DFT results

Cr3Si-type trimolybdenum silicide by DFT-HSE06 → density of states within about 0.4 eV of the Fermi energy 0.397 states/eV per atom
CoPt3Ni2Si6 in P4mm by DFT-HSE06 → density of states within about 0.4 eV of the Fermi energy 0.116 states/eV per atom
HfTi4Mo3Si8 in Pmm2 by MS-B86bl → density of states within about 0.4 eV of the Fermi energy 0.534 states/eV per atom
Zr3B4 in Immm, neutral H interstitial, 35 atoms per supercell by DFT-HSE06 → density of states within about 0.4 eV of the Fermi energy 0.277 states/eV per atom
Ca3MnN4 in Pmn21 by DFT-PBEsol → density of states within about 0.4 eV of the Fermi energy 0.330 states/eV per atom, spin polarization near the Fermi level 83.67 %, largest local magnetic moment (spin contribution) 0.746 μ_B
CaGa2Sn in Pnma, substitutional Bi on the Sn site, substitution level 1/8 by DFT-r2SCAN (remark: doubtful) → density of states within about 0.4 eV of the Fermi energy 0.253 states/eV per atom
TiTa2W5 in I4/mmm, neutral W-on-Ti antisite, 32-atom cell by HISS → density of states within about 0.4 eV of the Fermi energy 0.618 states/eV per atom
MoIr3 in P63/mmc, Cu substituting for Ir, 1 in 18 by N12 → density of states within about 0.4 eV of the Fermi energy 0.688 states/eV per atom
FeSn2 in Fmmm, As substituting for Fe, 1 in 12 by DFT-PBEsol → density of states within about 0.4 eV of the Fermi energy 0.650 states/eV per atom, spin polarization near the Fermi level 2.47 %, total spin moment per cell 1.175 μ_B, largest local magnetic moment (spin contribution) 1.821 μ_B
Sc5Ge3 in Fmmm, neutral Ge vacancy (9-fold site), 32-atom cell by r²SCAN+D3(BJ)-ATM → density of states within about 0.4 eV of the Fermi energy 0.994 states/eV per atom
ordered HfSe1.4Te0.6 in P3m1, neutral vacant Te site (site 3 of 3), 45 atoms per supercell by OFR2 → density of states within about 0.4 eV of the Fermi energy 0.301 states/eV per atom
NbPtSi in Pnma, substitutional Cu on the Pt site, substitution level 1/8 by DFT-PBEsol → density of states within about 0.4 eV of the Fermi energy 0.531 states/eV per atom
Pt2Pd9Ag in P4/mmm by DFT (LDA) → density of states within about 0.4 eV of the Fermi energy 1.555 states/eV per atom
ZrNbW4 in F-43m by DFT-HSE06 → density of states within about 0.4 eV of the Fermi energy 0.375 states/eV per atom
TaSn2S3Se3 in P3m1, substitutional Br on the Se site (site 1 of 3), dopant: Br, 8.33% by HSE06+D3(BJ) → density of states within about 0.4 eV of the Fermi energy 0.260 states/eV per atom
Mn6FeCo in P4/mmm, Ni substituting for Fe, 1 in 4 by DFT-PBEsol (remark: doubtful) → density of states within about 0.4 eV of the Fermi energy 1.143 states/eV per atom, spin polarization near the Fermi level 7.94 %, total spin moment per cell 3.944 μ_B, largest local magnetic moment (spin contribution) 1.735 μ_B
TaCuGe in Pnma, neutral Ta-on-Cu antisite, 24-atom cell by HISS → density of states within about 0.4 eV of the Fermi energy 0.261 states/eV per atom
Fe3Rh4Cu in P4/mmm by DFT-PBEsol → density of states within about 0.4 eV of the Fermi energy 0.973 states/eV per atom, spin polarization near the Fermi level 1.99 %, largest local magnetic moment (spin contribution) 3.200 μ_B
CsUTiTe5 in Pmma by DFT-PBEsol → density of states within about 0.4 eV of the Fermi energy 0.931 states/eV per atom, spin polarization near the Fermi level 60.61 %, largest local magnetic moment (spin contribution) 1.704 μ_B
SrIrSi in P213, substitutional As on the Si site, substitution level 1/8 by DFT-PBEsol → density of states within about 0.4 eV of the Fermi energy 0.562 states/eV per atom
LaZnAl in P4/nmm by DFT-HSE06 → density of states within about 0.4 eV of the Fermi energy 0.600 states/eV per atom
ZrCu9Zn2 in C2/m by DFT (LDA) → density of states within about 0.4 eV of the Fermi energy 0.477 states/eV per atom
MgCd2Y3Cu3 in Amm2 by DFT-PBEsol → density of states within about 0.4 eV of the Fermi energy 0.746 states/eV per atom, maximum phonon frequency at Γ (simulation cell) 253.6 cm^-1, E_mix (ref. MgYCu and CdYCu, both P-62m) -6.599 meV/atom
BiSbAs2 in R3m by rVV10 → density of states within about 0.4 eV of the Fermi energy 0.190 states/eV per atom